DFT results

HSE06 on r2SCAN+rVV10 geometries run on a free-standing (010) film of 5 cation layers cut from polar orthorhombic (Pca21) ZrO2, polar axis c, bare (remark: not checked against measurements; it may have no barrier to the lower form; only metastable; the k-mesh can miss a band edge) finished: EEA from the bulk CB edge on the high-vacuum-level side of the film = 2.92 eV, bulk-based EA of the surface with the lower E_vac = 2.87 eV
one-shot HSE06 on r2SCAN+rVV10 orbitals and geometries run on a free-standing (110) film of 8 cation layers cut from polar orthorhombic (Pca21) Hf0.5Zr0.5O2, polar axis c, Hf and Zr in alternate planes, with 1 × (3 O replaced by 2 N) on each face per 37 Å² cell (remark: not checked against measurements; the k-mesh can miss a band edge) finished: EEA from the bulk CB edge on the high-vacuum-level side of the film = 0.94 eV, bulk-based EA of the surface with the lower E_vac = 0.59 eV